Calculated properties

rhombohedral ordered In0.5Ga0.5S0.5Te0.5 [R3m] / r2SCAN+D3(BJ) / lattice constant a: 3.985 Å / lattice constant c: 24.83 Å / density: 5.021 g/cm³ / mean distance to the nearest neighbour: 2.588 Å
monoclinic Na4MgSi2Se6 [C2], -1% axial strain in the [100] direction / B1WC / calculated band gap: 3.76 eV; vs experimental value: unstrained Na4MgSi2Se6 (monoclinic, C2): band gap 2.85 eV
tetragonal Mn8Co10NiPd [I4/mmm], -2.4% equibiaxial strain in (001) / PET-OMat-S (machine-learned potential) / volume: 11.5 Å³/atom
orthorhombic Cu2InBSe4 [Ama2] / r²SCAN / density: 5.711 g/cm³ / mean distance to the nearest neighbour: 2.225 Å / lattice constant a: 7.805 Å / lattice constant b: 7.861 Å / lattice constant c: 10.78 Å
trigonal ordered CdBe2Se1.5Te1.5 [P3m1] / LDA / calculated band gap: 0.39 eV
FrAgSnCl2F4 [C2], +0.8% biaxial strain in the (001) plane / HSE / mean electron effective mass: 0.58 m_e
trigonal SrGaSiH [P3m1], -2.4% equibiaxial strain in (10-10) / rev-vdW-DF2 (remark: doubtful: the gap is so narrow that the bands may be inverted) / hole mass (harmonic mean over directions): 0.534 m_e
LiIBr2 [R-3m] / r²SCAN / formation energy: -1.01 eV/atom
cubic TlPbBr3 [Pm-3m] / N12-SX / calculated smallest direct gap: 2.260 eV
tetragonal Ta2Cr [I4/mmm] / SevenNet-0 (machine-learned potential) (remark: doubtful: it relaxed to a cell whose proportions differ from the given one's by over 8%) / volume: 16.2 Å³/atom
trigonal Li7Ag2 [P-31m] / MACE-MPA-0 (machine-learned potential) / elastic constant C44: 8.31 GPa / Poisson's ratio (Hill average): 0.357 / longitudinal speed of sound in a polycrystal: 3.682 km/s / transverse speed of sound in a polycrystal: 1.736 km/s / elastic Debye temperature: 222.9 K
tetragonal CuCd2GaTe4 [I-42m] / HSE / calculated band gap: 1.34 eV
monoclinic NiIr2Se4 [C2/m], -0.8% axial strain in the [001] direction / r²SCAN / volume: 18.2 Å³/atom
monoclinic CuHgAlSe3 [Cm] / HSE / mean distance from the Hg site to its 4 nearest neighbours: 2.670 Å
monoclinic ordered Ge0.375Sn0.375Si0.25 [Cm], +1.5% equibiaxial strain in (001) / GFN1-xTB (tight binding) / volume: 26.7 Å³/atom
Ta2NbRe4 [C2/m] / HSE12s / volume: 15.8 Å³/atom
La6GeTe3S2 [C2/m] / EV93 / calculated band gap: 0.00 eV
rhombohedral Sc2InS [R-3m], -1.5% axial strain in the [1-100] direction / LDA / volume: 19.4 Å³/atom
Pt4S [P-421c], at 10 GPa / GGA-PBEsol / volume: 14.3 Å³/atom
MgAl2Te4 [Ama2] / r²SCAN / density: 4.242 g/cm³ / mean distance to the nearest neighbour: 2.634 Å / lattice constant a: 8.728 Å / lattice constant b: 8.769 Å / lattice constant c: 12.04 Å / mean distance from the Al site to its 4 nearest neighbours: 2.659 Å
hexagonal CrN (chromium nitride) [P63/mmc], uniaxial ε_[1-100] = -3%, ε⊥ = 0 / r²SCAN / calculated band gap: 0.00 eV
trigonal CsKNaSb [P-3m1] / LDA / mean electron effective mass: 0.14 m_e
orthorhombic Ca2PtO4 [Cmmm], at 3 GPa / r²SCAN (remark: doubtful) / hole mass (harmonic mean over directions): 1.711 m_e
hexagonal MoAl3 [P63/mmc] / MACE-MPA-0 (machine-learned potential) / elastic constant C44: 26.43 GPa / Poisson's ratio (Hill average): 0.427
tetragonal Cs2HfBr5I [I4mm] / LDA / hole mass (harmonic mean over directions): 0.805 m_e
hexagonal CaLiAs [P-6m2] / PET-OMAD-S (machine-learned potential) / volume: 20.8 Å³/atom
Na2ThF6 [Immm] / r²SCAN / volume: 14.3 Å³/atom
Sc3VCo4 [R-3m] / r²SCAN (remark: doubtful) / density: 5.976 g/cm³ / mean distance to the nearest neighbour: 2.560 Å / lattice constant a: 4.357 Å / lattice constant c: 21.38 Å / mean distance from the Co site to its 14 nearest neighbours: 2.849 Å
cubic CoRu2Sb [Fm-3m] / r2SCAN-L / formation energy: 0.09 eV/atom
tetragonal Sc4Bi2PSe [P4/mmm] / MS-PBEl / volume: 23.7 Å³/atom
cubic NbNi2Si [Fm-3m] / rSCAN / density of states within about 0.2 eV of the Fermi level: 0.471 states/eV per atom / mean Fermi velocity: 4.790 10⁵ m/s
trigonal Pb3Ge3S2Se4 [P-3m1] / OFR2 (remark: doubtful: so small a gap may close between the k-points) / calculated band gap: 0.04 eV